DFT-r2SCAN gives K3Zn2PdF9 (space group P-3m1) a hull distance of 12 meV/atom, an atomisation energy per atom of 3.75 eV atom⁻¹ and a theoretical density of 4.15 g/cm³.
DFT-r2SCAN predicts that NaBO2 (space group R-3c) has an absolute value of the nuclear quadrupole coupling constant of boron of 2.39 MHz and a max. NQR freq. (B) of 1.31 MHz.
DFT-HSE06 gives PbNi2GeO6 (space group R3) a computed minimum direct energy gap of 1.65 eV and a computed fundamental gap including spin–orbit effects of 1.61 eV.
r2SCAN+rVV10 gives Sr3Mg2Sb4 (space group C2/m) a Fermi-level DOS including spin-orbit effects of 0.11 per eV per atom.
DFT-r2SCAN predicts that Sc3Hf2Zr (space group P21/m) has a CIELAB lightness of 79, a CIELAB a* of 0.00, a yellowness (b*) of -2 and a C* of 2.
r2SCAN+rVV10 predicts that anticotunnite cesium sulfide has a Pugh's ductility index (B/G) of 2.40, a longitudinal elastic wave velocity (v_l) of 2.51 km s⁻¹, a transverse speed of sound of 1.30 km s⁻¹, a mean sound velocity v_m of 1.45 km s⁻¹, a Debye temperature θ_D of 128 K and a theoretical minimum κ_L of 0.25 W m-1 K-1.
DFT-r2SCAN gives CaLa2HfO6 (space group P21/c) a Pugh's ductility index (B/G) of 2.10, a longitudinal elastic wave velocity (v_l) of 5.84 km s⁻¹, a transverse speed of sound of 3.15 km s⁻¹, a mean sound velocity v_m of 3.52 km s⁻¹, a Debye temperature θ_D of 430 K and a theoretical minimum κ_L of 1.1 W m-1 K-1.
r2SCAN+U gives UAm3O7 (space group Cmcm) an electron effective mass for density of states calculations of 8.2 m_0, an effective density of states at the conduction band edge at 300 K of 5.9e+20 cm⁻³, an energy separation to the next conduction band of the same spin of 0.00 eV, an energy of the opposite-spin conduction band minimum above the CBM of 1.15 eV, a hole effective mass of 4.4 m_0 and a m_h* (DOS) of 2.7 m_0.